Compound & Symmetry & System & Method & Result \\
\hline
Al2Ru5 & No. 166 & - & r²SCAN-L & total magnetic moment per atom 0.29 Bohr magnetons per atom \\
PH2F3 & No. 63 & at 1 gigapascals & HSE06+BSE & ground-state direct-exciton binding energy 3.040 eV; energy of the lowest optically active exciton 5.506 eV; refractive index at 589 nm including excitonic effects 1.513 \\
MgTi2Au3 & P4/mmm & - & r²SCAN & density ρ 11.48 g/cc; mean NN distance 2.829 Å; unit-cell parameter a 3.035 Å; cell parameter along the c axis 11.17 Å; ⟨d⟩ from the Au site to its 12 NNs 2.905 Å \\
Cd3HgSeTe3 & R3m & - & PET-OMAD-S (machine-learned potential) & lowest optical-branch frequency at the BZ center (negative for an imaginary mode) 19.29 cm⁻¹ \\
Ga2ZnAgLa & No. 119 & - & HSE06 & bulk modulus 77 GPa \\
HfZr3Se6Te2 & P3m1 & +0.75% biaxial strain in the (0001) plane & r²SCAN+D3(BJ) & relative change in the (0001) interplanar spacing -0.385 % \\
Zn2Pb3Se5 & No. 160 & - & optB88-vdW & CBM effective mass 0.18 m0 \\
Nb2TaN3 & No. 157 & lattice fixed to that of TaW2N3 & HSE06 & calculated bandgap 0.00 eV \\